{"compound": "the aqueous cleavage of the Si-O bond of Si-OH at a corner of the cage Si4O6, whose other corners bear H (a cluster model of SiO2) by HF2⁻", "system": "3 further explicit waters, etchant at 1 mol/L, an alternative to the lowest path found, associative path", "method": "ωB97M-V/C-PCM//B3LYP-D4", "remark": "this method missed its lab check", "ΔG‡ at 25 °C (maximum rise in G from the reactants or any prior minimum) [kJ/mol]": 43.4}
{"compound": "the aqueous cleavage of the Si-O bond of Si(OH)2F-OH by two HF", "system": "3 further explicit waters, etchant at 1 mol/L, its parts already together, an alternative to the lowest path found, associative path", "method": "r2SCAN-D4/SMD//B3LYP-D4", "remark": "this method missed its lab check", "ΔG‡ at 25 °C (maximum rise in G from the reactants or any prior minimum) [kJ/mol]": 39.6}
{"compound": "Si-H bond oxidation of Si(OH)3-H by H2O2/HCl in water", "system": "+3 explicit H2O, [preassociated etchant] = 1 M, stepwise oxidation", "method": "ωB97M-V/SMD//B3LYP-D4", "remark": "this method missed its lab check", "ΔG‡ at 25 °C (maximum rise in G from the reactants or any prior minimum) [kJ/mol]": 111.8, "log10 of the per-bond transition state theory rate in s⁻¹ at 25 °C with 1 M preformed etchant complex": -6.8}
{"compound": "H3PO4-induced splitting of Si(OSiH3)2(OCH3)-OSiH3 (SiO2 model cluster) at its Si–O bond under aqueous conditions", "system": "with 3 extra explicit water molecules and 1 M etchant, via an associative route", "method": "ωB97M-V/SMD//B3LYP-D4", "remark": "this method missed its lab check; a lower path may exist", "ΔG‡ at 25 °C (maximum rise in G from the reactants or any prior minimum) [kJ/mol]": 71.8, "log10 k (Eyring, per bond, k in s⁻¹, 25 °C, 1 M etchant)": 0.2, "log10 of the dilute-limit bimolecular TST rate constant per bond in M⁻¹ s⁻¹ at 25 °C": 0.2}
{"compound": "the aqueous cleavage of the Si-H bond of SiH2(OH)-H by F⁻", "system": "3 further explicit waters, etchant at 1 mol/L, an alternative to the lowest path found, associative path", "method": "DLPNO-CCSD(T)/CBS//B3LYP-D4 plus ωB97M-V/SMD solvation", "remark": "this method missed its lab check", "ΔG‡ at 25 °C (maximum rise in G from the reactants or any prior minimum) [kJ/mol]": 94.2}
{"compound": "the aqueous cleavage of the Si-H bond of SiH(GeH3)2-H (a cluster model of SiGe) by OH⁻ with N(CH3)4⁺", "system": "3 further explicit waters, etchant at 1 mol/L, its parts already together, associative path", "method": "ωB97M-V/C-PCM//B3LYP-D4", "remark": "this method missed its lab check; rough, as its top isn't a saddle", "ΔG‡ at 25 °C (maximum rise in G from the reactants or any prior minimum) [kJ/mol]": 56.9, "log10 of the per-bond transition state theory rate in s⁻¹ at 25 °C with 1 M preformed etchant complex": 2.8}
{"compound": "Ga-N bond cleavage of cluster Ga(OH)2(H2O)-NHGa(OH)2(H2O) (modelling GaN) by aqueous oxalic acid", "system": "pathway with the entering group first bound to the metal, at 1 M etchant with 3 more explicit waters", "method": "ωB97M-V/SMD//B3LYP-D4", "remark": "this method missed its lab check; rough, as its top isn't a saddle; the metal has fewer neighbors than in many solids, so may react far more easily than its film; the metal may hold too few waters; ωB97M-V's barriers on metals are below measured ones; forms with a further bridge, which can be much lower, were left out", "ΔG‡ at 25 °C (maximum rise in G from the reactants or any prior minimum) [kJ/mol]": 77.1, "log10 k (Eyring, per bond, k in s⁻¹, 25 °C, 1 M etchant)": -0.7}
{"compound": "the aqueous cleavage of the Si-C bond of Si(OH)3-C6H5 (a cluster model of a low-k film, as made or after a plasma) by OH⁻", "system": "3 further explicit waters, etchant at 1 mol/L, associative path", "method": "LC-ωPBE-D3(BJ)/SMD//B3LYP-D4", "remark": "this method missed its lab check; B3LYP-D4 and ωB97M-V disagree, so the saddle may be misplaced", "ΔG‡ at 25 °C (maximum rise in G from the reactants or any prior minimum) [kJ/mol]": 129.6, "log10 k (Eyring, per bond, k in s⁻¹, 25 °C, 1 M etchant)": -9.9}
{"compound": "the aqueous cleavage of the Si-O bond of Si(OH)2F-OSiH3 (a cluster model of SiO2) by HF", "system": "1 further explicit water, etchant at 1 mol/L, associative path", "method": "ωB97M-V/SMD//B3LYP-D4", "remark": "this method missed its lab check", "ΔG‡ at 25 °C (maximum rise in G from the reactants or any prior minimum) [kJ/mol]": 57.4, "log10 k (Eyring, per bond, k in s⁻¹, 25 °C, 1 M etchant)": 2.7, "log10 of the dilute-limit bimolecular TST rate constant per bond in M⁻¹ s⁻¹ at 25 °C": 2.7}
{"compound": "oxidation of the Si–Ge bond in SiGe (modeled by the cluster Si(GeH3)3-GeH3) by H2O2 combined with HCl in aqueous solution", "system": "microsolvated by 3 additional waters, 1 M etchant with its components preassociated, oxidation in a single step", "method": "r2SCAN-D4/SMD//B3LYP-D4", "remark": "this method missed its lab check; ωB97M-V's barriers for Ge and SiGe are far above those from measured etch rates", "ΔG‡ at 25 °C (maximum rise in G from the reactants or any prior minimum) [kJ/mol]": 98.7, "log10 of the per-bond transition state theory rate in s⁻¹ at 25 °C with 1 M preformed etchant complex": -4.5}
{"compound": "aqueous cleavage of the Al-O bond of [Al(OH)3-OSi(OH)3]⁻ (a cluster model of a silicate of Al) by water", "system": "extra explicit H2O: 3, medium: pure water, reaction: hydrolysis", "method": "ωB97M-V/C-PCM//B3LYP-D4", "remark": "this method missed its lab check; the metal has fewer neighbors than in many solids, so may react far more easily than its film; the metal may hold too few waters; ωB97M-V's barriers on metals are below measured ones; forms with a further bridge, which can be much lower, were left out", "ΔG‡ at 25 °C (maximum rise in G from the reactants or any prior minimum) [kJ/mol]": 56.7, "base-10 logarithm of the per-bond Eyring rate (s⁻¹) in neat water at 25 °C": 2.9}
{"compound": "the aqueous oxidation of the Si-H bond of SiH(SiH3)F-H (a cluster model of silicon) by HO2⁻", "system": "3 further explicit waters, etchant at 1 mol/L, multistep oxidation", "method": "PBE0-D3(BJ)/SMD//B3LYP-D4", "remark": "this method missed its lab check", "ΔG‡ at 25 °C (maximum rise in G from the reactants or any prior minimum) [kJ/mol]": 49.4, "log10 k (Eyring, per bond, k in s⁻¹, 25 °C, 1 M etchant)": 4.1}
{"compound": "aqueous cleavage of the Si-Si bond of SiHF-Si on an edge of a ten-atom cage cut from silicon and capped with H, as on a (100) face (a cluster model of silicon) by acid hydrolysis with H3O⁺", "system": "explicit solvation by 3 further H2O, 1 mol dm⁻³ etchant, direct mechanism involving no adduct, as an alternative to the lowest route found", "method": "ωB97M-V/C-PCM//B3LYP-D4", "remark": "this method missed its lab check; probably too high, as the hydronium must stay beside the bond", "ΔG‡ at 25 °C (maximum rise in G from the reactants or any prior minimum) [kJ/mol]": 170.7}
{"compound": "Ge–Si bond cleavage in GeH(OH)2-SiH3 (a cluster model of SiGe) by aqueous F⁻ in the presence of NH4⁺", "system": "associative route in 1 M pre-associated etchant with 3 extra explicit solvent waters", "method": "r2SCAN-D4/SMD//B3LYP-D4", "remark": "this method missed its lab check; ωB97M-V's barriers for Ge and SiGe are far above those from measured etch rates", "ΔG‡ at 25 °C (maximum rise in G from the reactants or any prior minimum) [kJ/mol]": 133.2, "log10 of the per-bond transition state theory rate in s⁻¹ at 25 °C with 1 M preformed etchant complex": -10.5}
{"compound": "aqueous HF + H3O⁺ etch step on an oxidized Ge nitride surface (cluster GeF3-NH2, Ge-N bond broken)", "system": "associative route in 1 M pre-associated etchant with 3 extra explicit solvent waters", "method": "LC-ωPBE-D3(BJ)/SMD//B3LYP-D4", "remark": "this method missed its lab check", "ΔG‡ at 25 °C (maximum rise in G from the reactants or any prior minimum) [kJ/mol]": 101.9, "log10 of the per-bond transition state theory rate in s⁻¹ at 25 °C with 1 M preformed etchant complex": -5.1}
{"compound": "aqueous-phase hydrolysis of the Si-O linkage by H3O⁺ in the Si(OSiH3)F2-OSiH3 cluster representing SiO2", "system": "with 6 extra explicit water molecules and 1 M etchant, via an associative route", "method": "ωB97M-V/C-PCM//B3LYP-D4", "remark": "this method missed its lab check; probably too high, as the hydronium must stay beside the bond", "ΔG‡ at 25 °C (maximum rise in G from the reactants or any prior minimum) [kJ/mol]": 72.8, "log10 k (Eyring, per bond, k in s⁻¹, 25 °C, 1 M etchant)": 0.0}